First-principles data

When the reaction MoF6 → MoF5* + F* (opening one of the surface's Si-Ge bonds) on Si0.5Ge0.5(100)-2×1 surface with one hydrogen atom bonded to each end of every dimer (1.22 nm² cell) is calculated with HSE06-D3(BJ)//r2SCAN+rVV10 (remark: r2SCAN+rVV10 missed its lab check on barriers; a spin crossing wasn't calculated; an electron probably moves on adsorption; from a constrained structure, not a true saddle; its electronic state is in doubt; one random arrangement of the alloy; the path was followed in a higher electronic state), the ΔE‡ (from the adsorbed state) is 0.44 eV. We ran rev-vdW-DF2//r2SCAN+rVV10 on the reaction Hf(NMe2)4 → HfC8H24N4(H)* (in which the surface's O-H bond parts, with what it took from the surface in brackets; Hf(NMe2)4 = tetrakis(dimethylamido)hafnium) on aminated (001) facet of monoclinic HfO2 with bridge sites occupied by NH2 at 3.8 groups/nm² and OH at 3.8 groups/nm² (1.06 nm² cell) (remark: r2SCAN+rVV10 missed its lab check on barriers; crowded by its periodic images; the slab has a lower form) and found that its ΔE‡ (from the adsorbed state) is 0.23 eV and its energy of the transition state with respect to the separated reactants is -0.73 eV. We ran HSE06-D3(BJ)//r2SCAN+rVV10 on the reaction RuH(PhEt)* + H2 → RuH2(PhEt·H)* on Si(100)-(2×1), with one H on each dimer atom, carrying the product of Ru(PhEt)(Et-chd) → Ru(PhEt)* + Et-chd (1.18 nm² cell) (remark: not checked against measurements; a lower path may exist; the precursor's own reaction is doubtful) and found that its ΔE‡ (from the adsorbed state) is 1.37 eV and its energy of the transition state with respect to the separated reactants is 1.25 eV. When the reaction [C5H7O2]* + Mo(C6H6)2 → [C5H7O2]Mo(C6H6)* + C6H6 at a full inhibitor layer of acetylacetone (enol) (bound by Hacac + NH2* → C5H7O2* + NH3; 3.4 per nm²), less one molecule per cell, on amorphous Si3N4, surface groups: 4.3 NH2/nm² + 4.3 NH/nm² (1.16 nm² cell) is calculated with optB88-vdW//r2SCAN+rVV10 (remark: not checked against measurements; from a constrained structure, not a true saddle; its edge-sharing tetrahedra may be unusually reactive; one patch of a glass that a learned potential made; the slab has a lower form), the ΔE‡ (from the adsorbed state) is 1.21 eV.